vacancy-compensated Y-doped Pca2₁ Hf0.5Zr0.5O2, Y on 6.25% of cation sites and vacancies on 1.56% of O sites, (111) layer under equibiaxial strain of 0%, one Hf15Zr15Y2O63 special quasi-random cell, domain-wall-free polarization reversal through the tetragonal phase; r2SCAN+rVV10; mean distance moved by the anions relative to the cations: 0.535 angstrom; effective charge per anion over the polarisation reversal path: -1.96 e
silylation channel of the gas-phase CuI + SiH4 reaction leading to Cu(SiH3) + HI; CCSD(T)//ωB97X-D3(BJ) (remark: not checked against measurements); ΔH_r(T = 298 K): 107.3 kJ/mol
MgOs3B4 in Cmcm, r2SCAN structure, axes a < c < b; PBEsol + Boltzmann transport with a constant mean free path (remark: the same calculation in r2SCAN missed its lab check; so anisotropic that a polycrystal's value can lie far from the mean); apparent carrier conc. n_Hall at 295 K (from magnitude of avg. R_H): 14.5 ×10²² cm⁻³; Hall mobility per nm of mean free path at 295 K: 0.255 cm²/Vs
the reaction CCCHCO* → CHCO* + C2* on Mo(110); harmonic transition-state theory on RPBE//rev-vdW-DF2; log10 of the forward rate coefficient in s⁻¹ at 200 °C: 5.7; log10 of the forward rate coefficient in s⁻¹ at 300 °C: 7.0; log10 of the forward rate coefficient in s⁻¹ at 400 °C: 7.9; log10 of the reverse rate constant in s⁻¹ at 300 °C, per site at unit coverages: 0.1
dissociation of adsorbed CH3C(CH3)OH into adsorbed CH3C(CH3)O and H on W(110); optB88-vdW//rev-vdW-DF2 (remark: the same calculation in rev-vdW-DF2 missed its lab check); barrier height from the adsorbed reactant to the transition state: 0.64 eV
pyrrole adsorbed on bare monoclinic WO3(001), adsorbed without dissociation, 0.92/nm²; r2SCAN+rVV10; adsorbate binding energy E_b (more negative = stronger binding): -0.95 eV
the aqueous conversion of [Cu(CH5N)(H2O)3]⁺ (roughly seesaw, singlet, ligand bound by 1 amine N) to [Cu(CH5N)(H2O)]⁺ (linear, singlet, ligand bound by 1 amine N), balanced by liquid water; ligand, in any protonation state: methylamine; LC-ωPBE-D3(BJ)/SMD//B3LYP-D4 with no outer waters (remark: not checked against measurements); standard Gibbs energy difference (products − reactants) at 25 °C: -17.3 kJ/mol
Be-alloyed rock-salt MgO containing 1 Be in place of Mg per 16 formula units, (111) thin film, +1% in-plane biaxial strain, Cm symmetry; r2SCAN+rVV10 (remark: not checked against measurements); relative contribution of O orbitals to the VB edge: 0.98; fractional contribution of oxygen to the conduction band edge: 0.50; fractional contribution of magnesium to the conduction band edge: 0.44; fractional contribution of beryllium to the conduction band edge: 0.06
V_O near the a-SiO2/a-InGaZnO4 interface, model 2, distance to interface 1 = 4.4 Å, in a-SiO2, Si coordination number 2; HSE06 (remark: one site in one model); net spin moment, q = 0: 0.00 Bohr magnetons; smallest Si-Si interatomic distance across the vacant site (charge state 0): 2.49 angstrom
near-interface H interstitial at Al2O3 on Al0.25Ga0.75N(0001), 4.6 Å into the Al0.25Ga0.75N from interface 1, the Ga face, (0001), of Al0.25Ga0.75N against Al2O3, bonded to 1 N at charge +1, bonded to 1 Al + 2 Ga at charge -1; HSE06 (remark: one site in one model); net spin moment, q = +1: 0.00 Bohr magnetons; length of the shortest bond formed by the H atom, with N, charge state +1: 1.012 angstrom; q_IAO(H), charge state +1: 0.24 e
a-InGaZnO4 (cooling rate 3 K/ps), O atom (bonded to 1 In and 3 Zn; 3.76 Å from the defect) at interstitial H (charge -1; as a hydroxyl; nearest metals Ga at 2.4 Å, Ga at 2.5 Å, Zn at 2.5 Å, Ga at 2.8 Å and In at 2.8 Å); LAK on r2SCAN geometries (remark: such values missed their lab check; a learned potential made the glass; the structure isn't a minimum in HSE06; metals trap two of the electrons, and in HSE06 such forms are almost never as stable as charge +1; includes a lasting rearrangement of the glass); ¹⁷O quadrupole coupling constant (C_Q): -2.38 MHz
amorphous SiO2 with 4.1 OH groups/nm², C atom (in C3H10N, which has no bond to the surface; bonded to 3 H and N) of reacted HNEtMe (turned into C3H10N (with H from the slab, with no bond to the surface)), surface coverage 0.69 nm⁻²; r2SCAN on r2SCAN+rVV10 geometries (remark: one small patch, and a learned potential made the glass; the surface is metastable, as it has a lower form; other products may be lower); atoms-in-molecules (AIM) charge on C in the ground state: 0.30 e; atoms-in-molecules (AIM) charge on C with the core vacancy present and its charge counted: -0.78 e; increase in the adsorbate's Bader electron population with the core hole (an overestimate of the charge transfer): 0.07
Si0.5Ge0.5(100)-p(2×2) (clean, asymmetric-dimer model), O atom (in ClMoO2; bonded to Mo, and to Si of the surface) of reacted MoO2Cl2 (split into ClMoO2 (on Ge and Si) and Cl (on Si)), surface coverage 0.82 nm⁻²; PBEsol ΔSCF on r2SCAN+rVV10 geometries (remark: its lab check passed, but had no case like this; one random arrangement of the alloy; other products may be lower; less sure, as electrons probably drifted into a level that the hole pulls down); O 1s core-level binding energy (CLBE, from the surface's pre-adsorption vacuum level, aligned to one measured peak): 535.98 eV
(B, Lu)-codoped w-AlN with B on 4.17% and Lu on 4.17% of cation sites, zero stress, single Al44B2Lu2N48 SQS, monodomain state; LDA (remark: not checked against measurements); elastic tensor component C11: 380 GPa; elastic tensor component C12: 145 GPa; elastic tensor component C13: 121 GPa; elastic tensor component C33: 357 GPa; elastic tensor component C44: 111 GPa
Hf0.5Zr0.5O2/SiO2 on Si(001), O atom (bonded to 1 Hf at 2.02 Å and 2 Zr at 2.16 to 2.23 Å; 1.9 Å into the amorphous Hf0.5Zr0.5O2 from the SiO2/Hf0.5Zr0.5O2 interface nearest the channel's lower face) in a stack; PBEsol ΔSCF on HSE06 geometries (remark: atoms' shifts narrowly missed their lab check; one small model of the interface; a final state kept from drawing electrons into an empty level; includes this model's interface dipole); O 1s XPS chemical shift referenced to the mean line in the interior of the amorphous SiO2 above the channel: -1.76 eV; O 1s core-level shift in the initial-state approximation, relative to the average for atoms inside the amorphous SiO2 covering the top face of the channel: -0.36 eV; screening term in ΔE_B(O 1s), with zero at the interior mean of the a-SiO2 film on the top surface of the channel: -1.40 eV
gaseous GaBr3; PBE0-D3(BJ); Ga-Br bond length (central atom to ligand): 2.251 angstrom; IAO atomic charge at the Ga centre: 0.61 e; q_Bader(Ga), central atom: 1.40 e
gaseous Ta(SiH3)F4, name: tetrafluoro(silyl)tantalum; r2SCAN-D4//ωB97X-D3(BJ) (remark: not checked against measurements; an electronic state is unsure); vertical EA: 0.78 eV
amorphous Al2O3 with 7.2 OH/nm², reaction acetone → acetone* (bound by its C and its O), cell footprint 1.11 nm²; r2SCAN+rVV10 (remark: this method missed its lab check on barriers; a lower path may exist; one patch of a glass that a learned potential made; the slab has a lower form); TS energy relative to separated reactants: -0.09 eV
Ru (0001), bare, reaction Mo(cht)(CO)3 → Mo(cht)(CO)2* + CO* (Mo(cht)(CO)3 = tricarbonyl(cycloheptatriene)molybdenum), cell footprint 1.01 nm²; rev-vdW-DF2//r2SCAN+rVV10 (remark: not checked against measurements); adsorbed-product state energy with respect to the isolated reactants: -4.25 eV
gaseous BH(AsH3)⁻, doublet, rearranged, anion of: (arsine)hydridoboron; ωB97X-D3(BJ); zero-point energy E_ZP: 0.885 eV; min. harmonic vib. freq.: 85 cm^-1; highest harmonic frequency: 2555 cm^-1
monoclinic HfO2 in P21/c, interstitial Mo, charge +2, spin 1, about Ci symmetry, nucleus: Hf with 7 O at 2.03 to 2.25 Å, 3.3 Å from the atom with the most spin, mean of 2 alike; HSE06 (remark: hardly checked against measurements for such a metal; the ground state is unsure; the isotropic part lacks core polarization); ¹⁷⁷Hf isotropic hyperfine parameter a_iso: 2.11 MHz; dipolar ¹⁷⁷Hf hyperfine coupling constant T (A∥ = a_iso + 2T): 0.11 MHz
H-capped Si(110) with H bonded 1:1 to the top-layer Si atoms, C atom (in C5H9O2; bonded to H and 2 C) of reacted acetylacetone (enol) (turned into C5H9O2 (with H from the slab, on Si)), surface coverage 0.80 nm⁻²; PBEsol ΔSCF on r2SCAN+rVV10 geometries (remark: other products may be lower); C 1s core-level binding energy (CLBE, from the surface's pre-adsorption vacuum level, aligned to one measured peak): 288.77 eV
Ru(EtCp)2 adsorbed on Al-terminated RuAl(100) precovered with 1.2 (EtCp) per nm², 1.61 nm² of surface per periodic cell; rev-vdW-DF2 (remark: the search may have missed a lower arrangement of the layer); d_max(C-C) within the adsorbate: 1.53 angstrom; longest intra-adsorbate Ru-C bond length: 2.20 angstrom
reaction NiCl2(AsH3)⁺(g) → NiCl2⁺(g) + AsH3(g); ωB97M-V//ωB97X-D3(BJ) (remark: not checked against measurements; a ground state's spin is unsure; spin-contaminated); fragmentation energy at 0 K: 2.69 eV